With r2SCAN ΔSCF on r2SCAN+rVV10 geometries, we obtain for a surface Hf atom (bonded to 5 O and N, and to Cl of the adsorbate; 1.3 Å below the adsorbate-free surface's top heavy atom) beside intact adsorbed Cl2 on aminated monoclinic HfO<sub>2</sub>(001) slab with 3.8 NH<sub>2</sub> and 3.8 OH per nm², both in bridge sites (coverage 0.95 per nm²) (remark: its lab check passed, but had no case like this; the surface is metastable, as it has a lower form; at best metastable, as a reacted form is lower; a bond of the surface opens; less sure for a transition metal in a compound) a core-level Hf 4f7/2 binding-energy shift (relative to the substrate's own line) of -0.12 eV, an initial-state part of the Hf 4f7/2 shift (relative to the substrate's own line) of -0.24 eV and a final-state (screening) part of the Hf 4f7/2 shift (relative to the substrate's own line) of 0.12 eV.

Calculations on a Hf atom (in C11H24HfN3, which has no bond to the surface; bonded to 3 N and 5 C) of reacted HfCp(NMe2)3 (turned into C11H24HfN3 (with H from the slab, with no bond to the surface)) on TiN(111), with a full layer of O in the places of the next N, and H on one O in three (coverage 0.62 per nm²) with PBEsol ΔSCF on r2SCAN+rVV10 geometries (remark: not checked against measurements; an idealized termination; other products may be lower; a charge-transfer final state, so the main line may lie higher; less sure for a transition metal in a compound) yield a core-level Hf 4f7/2 binding-energy shift (relative to Hf bonded to 3 N and 5 C in gaseous HfCp(NMe2)3, after adding the adsorbate-free surface's work function) of -0.28 eV.